splitting of chemisorbed SiH2I2 into adsorbed SiH2I and an iodine adatom on Si-terminated Mo3Si(110) | r2SCAN+rVV10//rev-vdW-DF2 (remark: the same calculation in rev-vdW-DF2 missed its lab check; it probably has a faster way to split) | activation barrier from the adsorbed reactant 0.14 eV | energy of the transition state relative to the gas-phase reactant -1.83 eV
the reaction CHCHCHC* → C2H2* + CHC* on Al/Rh-terminated RhAl(110) | harmonic transition-state theory on RPBE//rev-vdW-DF2 (remark: a much lower path may exist) | log10 of the forward rate constant in s⁻¹ (200 °C) -2.8 | log10 of the forward rate constant in s⁻¹ (300 °C) 0.0 | log10 of the forward rate constant in s⁻¹ (400 °C) 2.0 | log10 of the backward rate constant in s⁻¹ (300 °C, per site at unit coverages) -0.3
monoclinic zirconia, nitrogen interstitial, charge 0, spin 1/2, about C1 symmetry, nucleus: Zr with 7 O at 2.10 to 2.32 Å and 1 N at 2.20 Å, 2.2 Å from the atom with the most spin | PBEsol on HSE06 geometries (remark: this charge is never the stable one) | quadrupole coupling eQVzz/h of ⁹¹Zr 16.4 MHz | net spin on the atom (in its Voronoi cell) 0.001 electrons
B3 aluminum arsenide, missing aluminum atom, lowest-energy structure taken separately for each charge | HSE06 (remark: the spin is unsure; not checked against measurements) | lowest principal value of the elastic dipole (positive if it expands the crystal) (charge -1, Fermi level at the valence band top) -5.0 eV | middle principal value of the elastic dipole (positive if it expands the crystal) (charge -1, Fermi level at the valence band top) -5.0 eV | highest principal value of the elastic dipole (positive if it expands the crystal) (charge -1, Fermi level at the valence band top) -0.2 eV
gas-phase dissociative electron attachment e⁻ + SiCl2(SMe2) → SiCl2⁻ + Me2S | r2SCAN-D4//ωB97X-D3(BJ) (remark: not checked against measurements) | thermochemical threshold energy at 0 K -0.50 eV
Pca2_1 HfO2 (001) slab in vacuum (6 cation layers), polar axis along c, 1×2 supercell (52 Å²) with 2 OH⁻ adsorbed on the positive surface and 2 H⁺ on the negative surface, 2 Nd substituting for Hf and 1 oxygen vacancy, dopants in the outermost cation layer of the positive polar surface | r2SCAN+rVV10 (remark: not checked against measurements) | mean effective coordination number of Nd 6.2 | mean bond length of Nd 2.418 Å | mean Bader charge of Nd 2.19 e | shortest distance from Nd to Nd 3.63 Å | shortest distance from Nd to O vacancy 2.29 Å | mean change in the bond vectors far from the dopants 0.02 Å
3C-silicon carbide, molybdenum interstitial | G₀W₀@r2SCAN + r2SCAN relaxation energies (remark: a lower state may be missing; less sure for a partly filled d or f shell; an unsure finite-size correction; not converged with the cell's size; not checked against measurements) | transition level above valence band (+3/+2) 0.68 eV
Y3In5 (space group Cmcm), r2SCAN structure, axes b < a < c | r2SCAN + Boltzmann transport with a constant mean free path (remark: not checked against measurements) | transverse orbital magnetoresistance Δρ/ρ (averaged over three axes, with field times mean free path at 100 T nm) 4.2 % | transverse orbital magnetoresistance Δρ/ρ (averaged over three axes, with field times mean free path at 1000 T nm) 74 % | longitudinal orbital magnetoresistance Δρ/ρ (averaged over three axes, with field times mean free path at 100 T nm) 1.8 % | longitudinal orbital magnetoresistance Δρ/ρ (averaged over three axes, with field times mean free path at 1000 T nm) 20 %